When B on C's site next to interstitial F in 4H-SiC (P63mc) (4H polytype, charge +1, spin 1/2, on the quasi-cubic site of C, about Cs symmetry) is calculated with r²SCAN on HSE06 geometries, the combined contribution of all boron atoms to the net spin magnetisation is 0.36 electrons, the combined contribution of all carbon atoms to the net spin magnetisation is 0.38 electrons, the combined contribution of all fluorine atoms to the net spin magnetisation is 0.05 electrons and the combined contribution of all silicon atoms to the net spin magnetisation is 0.22 electrons. When a Zn substitutional complexed with a B substitutional in diamond cubic Si (Q = 0, S = 1/2, point group ~Cs) is calculated with r²SCAN on HSE06 geometries (remark: the ground state is unsure; probably depends on the cell's size), the combined contribution of all boron atoms to the net spin magnetisation is 0.01 electrons, the combined contribution of all silicon atoms to the net spin magnetisation is 0.89 electrons and the combined contribution of all zinc atoms to the net spin magnetisation is 0.10 electrons. We ran PBEsol on HSE06 geometries on a B self-interstitial in c-BN (defect charge +2, electron spin 1/2, point symmetry close to C_3v) (remark: this charge is never the stable one) and found that its combined contribution of all boron atoms to the net spin magnetisation is 0.73 electrons and its combined contribution of all nitrogen atoms to the net spin magnetisation is 0.27 electrons. When a Ga-on-Si substitution complexed with a B-on-Si substitution in α-quartz SiO2 (q = -1, S = 1/2, approximately C1 symmetry) is calculated with DD-PBE0 on HSE06 geometries, the combined contribution of all boron atoms to the net spin magnetisation is -0.01 electrons, the combined contribution of all gallium atoms to the net spin magnetisation is -0.01 electrons, the combined contribution of all oxygen atoms to the net spin magnetisation is 1.02 electrons and the combined contribution of all silicon atoms to the net spin magnetisation is 0.00 electrons.